DFT results

With r²SCAN, we obtain for a Ga4Ba9(001) slab (I4/m, #87) (film thickness 8.4 Å) a surface energy of 0.41 J/m². Calculations on an Al2In3N2P3(100) slab (Imm2, #44) (film thickness 7.5 Å) with vdW-DF2 (remark: doubtful: it includes the strain energy of another functional's geometry) yield a surface energy of 0.74 J/m². With HSE12s, we obtain for a Zr2Y3CaN6(100) slab (C2/m, #12) (film thickness 7.1 Å) (remark: doubtful: it includes the strain energy of another functional's geometry) a surface energy of 1.43 J/m². Calculations on the (10-11) surface of CaAg2S2 (P-3m1) (9.5 Å film) with WC (remark: doubtful: it includes the strain energy of another functional's geometry) yield a surface energy of 0.36 J/m². With HSE06, we obtain for an In3ZnBa(100) slab (I4mm, #107) (film thickness 4.7 Å) (remark: doubtful: it includes the strain energy of another functional's geometry) a surface energy of 0.65 J/m². Calculations on a Cu4BaP2(110) slab (C2/m, #12) (film thickness 3.8 Å) with PET-OMat-S (machine-learned potential) yield a surface energy of 0.86 J/m². Calculations on the (110) surface of CoAg3Zn4 (P4/mmm) (8.0 Å film) with PBEsol yield a surface energy of 1.39 J/m². With PET-OMat-S (machine-learned potential), we obtain for an ordered Cd0.6Hg0.4S(100) slab (Imm2, #44) (film thickness 8.3 Å) a surface energy of 0.27 J/m². Calculations on the (11-20) surface of PbSnTe2 (R-3m) (11.2 Å film) with LDA (remark: doubtful: it includes the strain energy of another functional's geometry) yield a surface energy of 0.49 J/m². With PET-OMat-S (machine-learned potential), we obtain for a NiCoRu2(11-20) slab (P-6m2, #187) (film thickness 7.8 Å) a surface energy of 2.64 J/m². With PET-MAD-S 1.6 (machine-learned potential), we obtain for a CuIr2Mg3(100) slab (Cmmm, #65) (film thickness 4.3 Å) a surface energy of 1.43 J/m². Calculations on a ZrHfCTe(11-20) slab (P-3m1, #164) (film thickness 5.2 Å) with r²SCAN yield a surface energy of 1.66 J/m². Calculations on the (100) surface of TaNb7 (I4/mmm) (11.6 Å film) with BEEF-vdW (remark: doubtful: it includes the strain energy of another functional's geometry) yield a surface energy of 2.26 J/m². With PBEsol, we obtain for a PbGaIO6(11-20) slab (P312, #149) (film thickness 7.8 Å) a surface energy of 1.02 J/m². Calculations on the (10-11) surface of Mg2PbF6 (P-31m) (10.3 Å film) with PBEsol yield a surface energy of 0.46 J/m². Calculations on an ordered CdS0.8Se0.2(100) slab (I-4, #82) (film thickness 13.9 Å) with HSE06 yield a surface energy of 0.74 J/m². With LDA, we obtain for a NiRu3Mo2(11-20) slab (P-6m2, #187) (film thickness 4.1 Å) (remark: doubtful: it includes the strain energy of another functional's geometry) a surface energy of 3.25 J/m². Calculations on a TcKRb2O4(100) slab (I-4, #82) (film thickness 15.8 Å) with SCAN+rVV10 (remark: doubtful: it includes the strain energy of another functional's geometry) yield a surface energy of 0.40 J/m². With HSEsol, we obtain for an ordered Rb0.5K2.5As(11-20) slab (P3m1, #156) (film thickness 14.4 Å) (remark: doubtful: it includes the strain energy of another functional's geometry) a surface energy of 0.27 J/m². With PBEsol, we obtain for the (110) surface of RhPdNiAl (F-43m) (8.4 Å film) a surface energy of 1.98 J/m². Calculations on a PtCaGeSi2(100) slab (I4mm, #107) (film thickness 6.4 Å) with LDA (remark: doubtful: it includes the strain energy of another functional's geometry) yield a surface energy of 1.12 J/m². Calculations on a Rh2Mg(10-10) slab (P6_3/mmc, #194) (film thickness 4.4 Å) with PET-OMAD-S (machine-learned potential) yield a surface energy of 1.68 J/m². Calculations on a BiGa3(0001) slab (P6_3/mmc, #194) (film thickness 6.9 Å) with LDA (remark: doubtful: it includes the strain energy of another functional's geometry) yield a surface energy of 0.56 J/m². With r²SCAN, we obtain for a GaInAgLa(110) slab (F-43m, #216) (film thickness 12.6 Å) a surface energy of 0.70 J/m².